First-principles data

Calculations on TiWO<sub>4</sub> [Cmmm] ((001)-plane biaxial strain: +1.2%) with revPBE yield a density of states within about 0.2 eV of the Fermi level of 0.629 states/eV per atom. Calculations on Ti<sub>2</sub>MoAl<sub>5</sub> [Pmm2] with GGA-PBE yield a density of states within about 0.2 eV of the Fermi level of 0.584 states/eV per atom. With SCAN, we obtain for Fe<sub>6</sub>CoPt [Amm2] a density of states within about 0.2 eV of the Fermi level of 0.337 states/eV per atom, a spin polarisation near the Fermi level of -15.42 % and a largest spin moment on one atom of 2.924 μB. With LDA, we obtain for NaCl-type LaTe a density of states within about 0.2 eV of the Fermi level of 0.642 states/eV per atom, a mean Fermi velocity of 6.969 10⁵ m/s, a shear modulus (Hill average) of 24.32 GPa, a Young's modulus (Hill average) of 65.13 GPa, an elastic constant C11 of 175.4 GPa and an elastic constant C12 of 13.43 GPa.